Calculated properties

compound & space group & case & method & remark & result \\
\hline
InF$_{3}$ & R-3c & Sm replacing In & r2SCAN with HSE06 band edges & 4f levels left out & transition level above valence band (+1/0) 1.99 eV; transition level below conduction band (+1/0) 4.46 eV \\
ZnSe & - & migration of the Al$_{\mathrm{Zn}}$–V$_{\mathrm{Zn}}$ pair, singly negative & RPA+ on HSE06's orbitals & this method missed its lab check & migration barrier (in all three dimensions) 1.53 eV \\
ordered Cd$_{0.5}$Zn$_{0.5}$Se & P$\bar{4}$m2, tetragonal & vacancy on the Se sublattice (VSe) & r2SCAN+rVV10 with HSE06 band edges & further charges may be stable & transition level above valence band (+2/0) 0.81 eV; transition level below conduction band (+2/0) 1.03 eV \\
Li2PdO2 & Immm & Li on Pd's site & hybrid DFT (HSE06) & further charges may be stable & transition level above valence band (0/-1) 0.57 eV; transition level below conduction band (0/-1) 2.63 eV \\
Tl$_3$SbS$_3$ & R3m, rhombohedral & F on the S site (FS), at the defect's most favorable μ limit & r2SCAN+rVV10 with HSE06 band edges & - & formation energy with Fermi level at valence band top (charge +1) -0.60 eV; formation energy with Fermi level at valence band top (charge -1) 2.41 eV \\
sinoite (Si$_2$ON$_2$) & - & Mn on the Si site (MnSi) & r2SCAN with HSE06 band edges & further charges may be stable & emission width at 300 K (electron capture at charge 0) 0.74 eV \\
SnO & Pca2$_1$, orthorhombic & - & r2SCAN+rVV10 & - & exfoliation energy 23.0 meV/Å²; exfoliation energy 78 meV/atom; layer ionisation energy 5.63 eV \\
InGeO$_3$ & P$\bar{3}$1m, trigonal & Cl on the O site (ClO) & hybrid DFT (HSE06) & - & transition level above valence band (+1/0) 2.69 eV; transition level below conduction band (+1/0) 0.05 eV \\
AlV$_3$O$_9$(001) slab & C2/c, monoclinic & terminated by half a plane of AlO over O & DFT (r2SCAN) & - & outer atoms move out from slab middle (O) -0.18 Å; outer atoms move out from slab middle (Al) -0.74 Å \\
tetragonal MnFeAs & P4/nmm & (100) surface, ending in MnFeAs over MnFeAs & DFT (r2SCAN) & - & mean surface energy 1.29 J/m²; mean tensile surface stress averaged over directions 0.9 N/m \\
rock salt BaO & Fm$\bar{3}$m, cubic & N on the O site (NO), at the defect's most favorable μ limit & r2SCAN with HSE06 band edges & - & formation energy with Fermi level in mid gap 1.24 eV \\
ordered TiGe$_{0.5}$Si$_{1.5}$ & C222$_1$, orthorhombic & neutral vacancy on the Ti sublattice (VTi), Wyckoff position 4a at (0.25, 0, 0), Ti-rich limit & DFT (r2SCAN) & - & unrelaxed formation energy 4.09 eV; change of net moment 0.0 μB \\
famatinite (Cu$_3$SbS$_4$) & - & isolated Sn impurity & DFT (r2SCAN) & it replaces Sb; with a chemical potential of -0.85 eV for the replaced atom & heat of solution from its element -1.94 eV \\
Pb$_2$(SO$_4$)F$_2$(001) slab & C2/c, monoclinic & terminated by Pb over O, from the bulk band edges & DFT (r2SCAN) & - & electron affinity 1.6 eV \\
β-Ca$_3$N$_2$ & - & - & r2SCAN with HSE06 band edges & - & p type limit above valence band 0.53 eV; n type limit below conduction band -0.82 eV \\
zinc blende ZnS & F$\bar{4}$3m, cubic & complex formed by an interstitial H atom and an interstitial H atom (H$_{\mathrm{i}}$–H$_{\mathrm{i}}$) & hybrid DFT (HSE06) & - & metastable transition level above valence band (+2/+1) 2.37 eV; metastable transition level below conduction band (+2/+1) 1.00 eV \\
Ag2GaAlO4 & P-3m1 & interstitial H & r2SCAN with HSE06 band edges & further charges may be stable & zero phonon line (hole capture at charge -1) 2.25 eV; relaxation energy (hole capture at charge -1) 0.35 eV; mean phonon energy (hole capture at charge -1) 72 meV; lower bound on the Huang Rhys factor (hole capture at charge -1) 4.8; classical barrier to nonradiative capture (hole capture at charge -1) 2.59 eV; emission peak if radiative (hole capture at charge -1) 1.90 eV \\
TaW(100) slab & Cm, monoclinic & terminated by 2 Ta over 2 W & DFT (r2SCAN) & - & work function 4.1 eV \\
MgTi$_2$O$_2$(PO$_4$)$_2$(001) slab & P2$_1$/c, monoclinic & terminated by Ti over 2 O, from the bulk band edges & DFT (r2SCAN) & - & ionization energy 7.2 eV \\
hexagonal BN & - & complex formed by Be on the B site and a B-on-N antisite defect (BeB–BN) & hybrid DFT (HSE06) & B_N–Be_B(+1) may not be converged & metastable transition level above valence band (+2/+1) 1.03 eV; metastable transition level below conduction band (+2/+1) 4.52 eV \\
ScSb$_3$Te$_6$(0001) slab & R$\bar{3}$m, rhombohedral & terminated by Te over 3 Te, from the bulk band edges & hybrid DFT (HSE06) & - & electron affinity 4.3 eV \\
GaAl2Sb3 & Cc & C on Sb's site, site 4a at 0.12 0.25 0.88 & r2SCAN+rVV10 with HSE06 band edges & - & transition level above valence band (0/-1) 0.03 eV; transition level below conduction band (0/-1) 1.56 eV \\
Sc$_2$NiCuGa$_4$(001) slab & Amm2, orthorhombic & terminated by Cu over 2 Ga & DFT (r2SCAN) & - & work function 4.4 eV \\
AgBS$_2$(11$\bar{1}$) slab & C2/c, monoclinic & terminated by S over B, from the bulk band edges & r2SCAN+rVV10 & - & ionization energy 5.6 eV \\
LaGdO$_2$Br$_2$ & P4mm, tetragonal & - & r2SCAN+rVV10 & - & energy above hull 18 meV/atom; cohesive energy 6.12 eV/atom; density 6.55 g/cm³ \\
SrRh & R$\bar{3}$m, rhombohedral & - & r2SCAN+rVV10 & - & magnetic moment 0.0 μB per atom \\
CuNiCr$_4$Se$_8$ & F$\bar{4}$3m, cubic & neutral vacancy on the Ni sublattice (VNi), nickel-rich environment & DFT (r2SCAN) & - & unrelaxed formation energy 1.15 eV; change of net moment 0.7 μB \\
L-Mg$_2$NF & - & vacancy on the Mg sublattice (VMg) & r2SCAN with HSE06 band edges & - & unpaired electrons (charge -1) 1; unpaired electrons (charge -2) 0.00 \\
C$_9$H$_{10}$NO$_9$Sm & P$\bar{1}$, triclinic & - & r2SCAN+rVV10 & 4f levels left out & exfoliation energy 42.3 meV/Å²; exfoliation energy 43 meV/atom; layer ionisation energy 5.02 eV; layer electron affinity 1.86 eV \\
α-quartz SiO$_2$ & P3$_2$21, trigonal & complex formed by an interstitial Cu atom and Mg on the Si site (Cu$_{\mathrm{i}}$–Mg$_{\mathrm{Si}}$) & PBE0 & Mg_Si–Cu_i(0) can rearrange into a lower defect; Mg_Si–Cu_i can rearrange into a lower defect & transition level above valence band (0/-1) 4.35 eV \\
MgZnSeS & R3m & Mg vacancy, in the growth that favours it most & r2SCAN with HSE06 band edges & - & formation energy with Fermi level in mid gap 1.54 eV \\
2H-SnS2 & P-3m1 & Sb on Sn's site & r2SCAN+rVV10 with HSE06 band edges & - & zero phonon line (hole capture at charge 0) 1.45 eV; relaxation energy (hole capture at charge 0) 0.40 eV; mean phonon energy (hole capture at charge 0) 32 meV; lower bound on the Huang Rhys factor (hole capture at charge 0) 12.3; classical barrier to nonradiative capture (hole capture at charge 0) 0.70 eV; emission peak if radiative (hole capture at charge 0) 1.05 eV \\